We ran ADP (force field) on fcc Nb and found that its energy relative to the bcc structure is 171.6 meV/atom.
We ran RPBE on Cu [I4/mmm] (remark: doubtful: it includes the strain energy of another functional's geometry) and found that its energy relative to the bcc structure is -1.12 meV/atom.
When hcp Ni [No. 194] is calculated with EAM (force field), the energy relative to the bcc structure is -45.77 meV/atom.
We ran LDA (VWN) on bcc In (starting from the I4/mmm structure) (remark: doubtful: it includes the strain energy of another functional's geometry) and found that its energy relative to the bcc structure is 3.67 meV/atom.
When Mo [No. 194] is calculated with PET-OMAD-S (machine-learned potential), the energy relative to the bcc structure is 455.5 meV/atom.
When face-centered cubic Ta is calculated with PW91 (remark: doubtful: it includes the strain energy of another functional's geometry), the energy relative to the bcc structure is 244.7 meV/atom.
When K [No. 225] is calculated with PET-OMat-S (machine-learned potential), the energy relative to the bcc structure is -1.64 meV/atom.